{"compound": "ZnO", "system": "Zn-site Cu (Cu_Zn), charge state +1, 2 unpaired electrons, free-carrier scattering neglected, defect concentration 1 × 10²⁰ cm⁻³, directionally averaged", "method": "r²SCAN + T-matrix and Boltzmann transport", "remark": "this method missed its lab check on dopants that give free carriers; the defect's scattering is probably a little low; leaves out scattering by the defect's spin or reorientation; the change in the bonds probably reaches beyond the atoms calculated; sensitive to a small gap between the defect's levels", "lattice thermal conductivity at 300 K (with only the defect's force-constant change) [W/(m K)]": 39.3}
{"compound": "Na/Al co-substituted wurtzite ZnO with cation-site fractions of 8.33% Na and 8.33% Al", "system": "zero stress, single Zn₄₀Na₄Al₄O₄₈ SQS, homogeneous polarization switching via the nonpolar h-BN-like phase", "method": "r²SCAN", "remark": "not checked against measurements", "switching barrier [meV per formula unit]": 78.8, "energy of the reversed state relative to the start, with the dopants left in place [meV per formula unit]": 3.0, "spontaneous polarization (half the charge switched along c) [μC/cm²]": 83.7}
{"compound": "Si(111) with a full layer of H, one on each top Si atom", "system": "etch step (*Si)2SiI2 + I(g) → (*Si)SiI3 + *Si• (I• breaking the Si-Si back bond; once the site has reacted with 1 HI), simulation cell with a 1.15 nm² cross-section parallel to the surface", "method": "rev-vdW-DF2//r²SCAN+rVV10", "remark": "r2SCAN+rVV10 missed its lab check on barriers; a barrierless path may exist; a lower path may exist; its electronic state is in doubt; semilocal DFT tends to lower or remove radicals' barriers; the path was followed in a higher electronic state; without the halogen atom's spin-orbit coupling", "transition-state energy (relative to the separated reactants) [eV]": -0.16}
{"compound": "amorphous Ga-Zn oxide (Ga:Zn = 5:1)", "system": "Ga atom (bonded to 4 O; 3.31 Å from the defect) at an O vacancy with one H 2.9 Å away (charge -1; as H on metal; the missing O was bonded to 3 Ga; the metals nearest to the vacant site are Ga at 1.6 Å, Ga at 1.6 Å, Ga at 2.1 Å, Ga at 3.4 Å and Ga at 3.4 Å)", "method": "LAK on r²SCAN geometries", "remark": "such values missed their lab check; a learned potential made the glass; metals trap two of the electrons", "quadrupole coupling C_Q of ⁷¹Ga [MHz]": 11.3}
{"compound": "densified amorphous SiO2", "system": "reaction Si-O + H2 → Si-H + H-O of one molecule with one Si-O bond, at one 1.65 Å bond picked for a low product, with the attacked Si bonded to 4 O, and the leaving O to 2 Si at an angle of 124° to the bond", "method": "PBE0-D3(BJ) on r²SCAN+rVV10 geometries", "remark": "the same calculation in r2SCAN+rVV10 missed its lab check on reaction energies; the glass is a bond-switching model", "reaction energy (from the free gas and the empty glass, negative if favourable) [eV]": 0.24}
{"compound": "a-As₂Se₃", "system": "reaction As-As + H2 → As-H + H-As of one molecule with one As-As bond, representative 2.54 Å As–As bond, attacked As with 2 Se + 1 As neighbours, leaving As with 2 Se + 1 As at 86° and 96° to the bond", "method": "r²SCAN+rVV10", "remark": "this method missed its lab check on reaction energies; a learned potential made the glass", "free energy of reaction (each gas at 1 bar, 25 °C) [eV]": 0.81, "free energy of reaction (each gas at 1 bar, 400 °C) [eV]": 1.27, "free energy of reaction (each gas at 1 bar, 900 °C) [eV]": 1.87}
{"compound": "CH₃N(CH₃)CH₂C(CH₂)O on (010)-oriented NiSi with a mixed Ni/Si terminating layer (crystal axes chosen so that b < a < c)", "method": "RPBE//rev-vdW-DF2", "remark": "the same calculation in rev-vdW-DF2 missed its lab check", "formation energy (against CH4(g), H2O(g), NH3(g) and H2(g)) [eV]": 6.19}
{"compound": "SiClF(ads) → SiCl(ads) + F(ads) on HfSi(210) (Si termination, b < c < a setting)", "method": "rev-vdW-DF2", "F-Si distance in the transition state (breaking bond) [Å]": 2.29, "magnitude of the transition state's imaginary frequency (rigid slab) [cm-1]": 167, "net Bader charge on the adsorbate in the transition state [e]": -0.93, "zero-point correction to the forward barrier [eV]": -0.04}
{"compound": "amorphous 5:1:6 indium-gallium-zinc oxide", "system": "In atom (bonded to 4 O and 1 H; to 5 O without the defect; 1.87 Å from the defect) at interstitial H (charge -1; as H on metal; nearest metals Zn at 1.7 Å, In at 1.9 Å, Zn at 2.2 Å, Zn at 3.3 Å and In at 3.5 Å)", "method": "HSE06 on r²SCAN geometries", "remark": "such values missed their lab check, which had only other elements; a learned potential made the glass; usually not the lowest form at this charge", "quadrupole coupling C_Q of ¹¹⁵In [MHz]": 356}
{"compound": "AlN", "system": "Y–B complex (Y_Al–B_Al), charge +1, spin 1/2, about Cs symmetry, nucleus: B with 3 N at 1.46 to 1.53 Å, part of the defect, 2.82 Å from the atom with the most spin", "method": "HSE", "quadrupole coupling eQVzz/h of ¹¹B [MHz]": 3.57, "field-gradient asymmetry η": 0.12, "net spin on the atom (in its Voronoi cell) [electrons]": 0.000, "net p spin on the atom (in its PAW sphere) [electrons]": -0.004}
{"compound": "gaseous C2F5Cl", "system": "name: chloropentafluoroethane", "method": "G0W0@ωB97X-D3(BJ)//ωB97X-D3(BJ)", "binding energy of occupied level 1 (counted from the highest, with levels of like energy grouped) [eV]": 13.1, "binding energy of occupied level 2 (counted from the highest, with levels of like energy grouped) [eV]": 14.2, "binding energy of occupied level 3 (counted from the highest, with levels of like energy grouped) [eV]": 16.1, "binding energy of occupied level 4 (counted from the highest, with levels of like energy grouped) [eV]": 16.1, "binding energy of occupied level 5 (counted from the highest, with levels of like energy grouped) [eV]": 16.7, "binding energy of occupied level 6 (counted from the highest, with levels of like energy grouped) [eV]": 17.2}
{"compound": "amorphous In-Ga-Zn oxide (In:Ga:Zn = 10:1:1)", "system": "In atom (bonded to 5 O at 2.07 to 2.27 Å), defect-free, quenched sample 5", "method": "LAK on r²SCAN geometries", "remark": "such values missed their lab check, which had only other elements; a learned potential made the glass", "quadrupole coupling C_Q of ¹¹⁵In [MHz]": 195}